Compound	Space group	Theory	Bulk modulus B_0 [GPa]
Y2Cu6Zn	P-3m1	DFT-r2SCAN	103
CuCoCrF6	P-31c	r2SCAN+U	73